Compound; Symmetry; Case; Functional; Adsorption energy of OOH by RPBE [eV]
rhombohedral Ni₄In₂RhRuO₁₂; R3, no. 146; (0001) facet, slab: large; RPBE; 4.04